Within r2SCAN ΔSCF, the nearest metal to an H on metal at interstitial H (charge -1) in reduced-density amorphous InGaZnO$_{4}$ (ρ = 5.24 g cm⁻³) (remark: not checked against measurements; a learned potential made the glass; some sites include a lasting rearrangement of the glass; most sites probably have a lower form) is found to have a 1σ scatter in ΔE$_{B}$(In 3d) over 10 sites where the atom is In of 0.31 eV.